First-principles data

crystal	case	method	change in outward dipole moment per cell from the initial surface to the transition state [e Å]	q_Hirshfeld(reacting Si, TS) [e]	q_Hirshfeld(reacting O, TS) [e]	q_Hirshfeld(reacting F, TS) [e]	q_Hirshfeld(reacting H, TS) [e]	Δμ_z per cell (surface with adsorbed products − initial surface, z pointing out of the surface) [e Å]
Si(100)-(2×1), with one H on each dimer atom	etch step (*O)(*Si)(*SiH)SiF + HF(g) → (*Si)(*SiH)SiF2···*OH (HF adding across the Si-O back bond; O inserted in one of its back bonds), 1.18 nm² cell	r2SCAN+rVV10	-0.13	0.33	-0.21	-0.21	0.12	-0.05